| compound | functional | remark | result |
|---|---|---|---|
| Ni3C(01-12)/TeO2(101) contact | r²SCAN+rVV10 with HSE06 band edges | this method failed a lab check: a barrier's change between two metals on one substrate | Φ_Bn 2.13 eV; Φ_Bp 2.00 eV |
| YAlO3(110) with a BeO(10-10) overlayer | r²SCAN+rVV10 | - | work of separation 1.90 J m⁻²; shortest nearest-neighbor distance across the interface 1.63 Å; interface dipole Δ 1.90 eV |